Calculated properties

compound & case & measured & functional & calculated bandgap energy [eV] \\
\hline
P-phase NaNbO$_3$ & at the r2SCAN geometry & band gap = 3.4 eV (photoconductivity) & HSE06 & 3.9 \\